r2SCAN+D4 predicts that the (20-3) surface of As2Se3 (space group C2/m) has an E<sub>surf</sub> of 0.20 J m-2. r2SCAN+rVV10 predicts that Mn2SiTe4 (space group P-4m2) has an enthalpy of formation of -0.30 eV/atom. r2SCAN+U gives ZnCoFe<sub>2</sub>V<sub>2</sub>O<sub>10</sub> (space group No. 31) a mass density of 4.04 g/cm^3 and a signed distance to the hull of all other phases (positive above) of 31 meV per atom. r²SCAN predicts that Ca5Zr3Ge6SiTeO28 (space group Pm) has a volume per atom of 10.8 Å^3/atom. r²SCAN predicts that the (001) surface of VO(AsO4) (space group Pnma) has an E<sub>surf</sub> of 0.58 J m-2. HSE predicts that BeB<sub>10</sub>CAs<sub>2</sub> (space group No. 8) has a computed electronic band gap of 3.13 eV. r2SCAN+U gives Zn<sub>3</sub>FeO<sub>4</sub> (space group No. 63) a net spin moment of 0.00 Bohr magnetons per atom. r2SCAN+U predicts that Ti3V10O16 (space group R-3m) has an E(trial's own order) − E(lowest order found, collinear or not) of 5.9 meV per magnetic atom, an energy lowering due to spin noncollinearity with the structure frozen of 13.6 meV per magnetic atom, a spin-spin angle θ<sub>ij</sub> of the nearest noncollinear pair of 123 degrees, an energy lowering from the most stable collinear to a non-collinear spin structure of 5.9 meV per magnetic atom, a noncoplanar energy gain ΔE vs. the lowest collinear or coplanar spin arrangement of 2.5 meV per magnetic atom and an E<sub>FM</sub> − E<sub>min</sub> (minimum over collinear and non-collinear orders) of 246 meV per magnetic atom. r²SCAN gives Ag2InI5 (space group C2) an enthalpy of formation of -0.46 eV/atom. r²SCAN predicts that a (11-20)-oriented BaLaNbVO<sub>6</sub> surface (space group No. 148) has an IP of 3.35 eV. r²SCAN predicts that Al<sub>2</sub>CN (space group No. 166) has a volume per atom of 10.3 Å^3/atom. r2SCAN+rVV10 gives Si2S5 (space group P1) an enthalpy of formation of -0.63 eV/atom. r²SCAN gives TmPtScO5 (space group Pbam) (remark: 4f moments left out) a net spin moment of 0.00 Bohr magnetons per atom. r²SCAN predicts that Na<sub>2</sub>HgO<sub>2</sub> (space group No. 139) has a B<sub>0</sub> of 51 GPa. r²SCAN gives Ba<sub>3</sub>Zn<sub>2</sub>O<sub>5</sub> (space group No. 64) a mass density of 5.91 g/cm^3, a signed distance to the hull of all other phases (positive above) of 28 meV per atom and an E<sub>coh</sub> per atom of 4.68 eV/atom. r²SCAN predicts that SiSb (space group No. 194) (spin polarisation off) has a volume per atom of 29.9 Å^3/atom. fully quasi-harmonic phonons in HSE06 (with r2SCAN's k-mesh correction) predicts that α-Al2O3 (space group R-3c) has a directionally averaged coefficient of linear thermal expansion at 300 K from HSE06 within the full quasiharmonic approximation of 5.7 10⁻⁶/K. In experiments on it, the linear thermal expansion coefficient is 8 10⁻⁶/K (dense ceramic). r²SCAN predicts that Sc3B4 (space group Immm) has a mass density of 3.53 g/cm^3, an E<sub>coh</sub> per atom of 5.97 eV/atom and a N(E<sub>F</sub>) of 0.41 per eV per atom. r2SCAN+U predicts that BaNiTeO<sub>6</sub> (space group No. 149) has an enthalpy of formation of -1.64 eV/atom. r²SCAN predicts that Ta<sub>5</sub>WAs<sub>3</sub> (space group No. 58) has an enthalpy of formation of -0.35 eV/atom. r2SCAN+U predicts that copper(II) oxide (space group No. 15) has an altermagnetic (AM) stabilisation energy ΔE = min(E<sub>non</sub>-AM) − min(E<sub>AM</sub>) of 1.6 meV per magnetic atom, a mean altermagnetic spin-splitting energy ⟨ΔE⟩ of 0.077 eV and a max. AM spin splitting of 0.43 eV. r2SCAN+U+rVV10 gives Cu<sub>3</sub>Mo<sub>2</sub>O<sub>9</sub> (space group No. 2) an enthalpy of formation of -1.43 eV/atom. r²SCAN predicts that a (11-24)-oriented CrTa<sub>11</sub>N<sub>12</sub> surface (space group No. 189) has an E<sub>surf</sub> of 2.76 J m-2. r²SCAN predicts that Y4B (space group Cmcm) has a mass density of 4.50 g/cm^3, a signed distance to the hull of all other phases (positive above) of 83 meV per atom, an E<sub>coh</sub> per atom of 4.64 eV/atom and a N(E<sub>F</sub>) of 0.91 per eV per atom.